Compound & Space group & Method & Remark & E$_{form}$ [eV/atom] \\
\hline
CdMn2ZnTe4 & R3m & PW91 & doubtful: it includes the strain energy of another functional's geometry & -0.25 \\
Al$_3$B$_5$N$_8$ & Pm & r2SCAN+rVV10 & doubtful: it includes the strain energy of another functional's geometry & -1.09 \\
Hg2STe & R-3m & GGA-PBE & doubtful & 0.05 \\
intermetallic NiCu$_4$ & R$\bar{3}$m & MS2 & doubtful: it includes the strain energy of another functional's geometry & 0.02 \\